DFT results

## conversion of [Ba(H2O)9]²⁺ to [BaCl(H2O)7]⁺ in water by uptake of one Cl⁻ ion and loss of 2 H2O
ωB97M-V/SMD//B3LYP-D4 with 12 explicit outer waters results
remark: this method missed its lab check; the method's mean absolute error on like measurements is 1.8 log units; a structure keeps a stray imaginary mode
binding constant expressed as log10 K at 25 °C: -1.9
standard Gibbs energy of reaction (Δ_rG°) at 25 °C: 10.6 kJ mol⁻¹

## the aqueous equilibrium [Sn(H2O)5]²⁺ + C2H2N3⁻ ⇌ [Sn(C2H3N3)(OH)(H2O)2]⁺ + 2 H2O, ligand, in any protonation state: 1,2,4-triazole
ωB97M-V/SMD//B3LYP-D4 with no outer waters results
remark: this method missed its lab check; the method's mean absolute error on like measurements is 8.1 log units
binding constant expressed as log10 K at 25 °C: 15.2
standard Gibbs energy of reaction (Δ_rG°) at 25 °C: -86.8 kJ mol⁻¹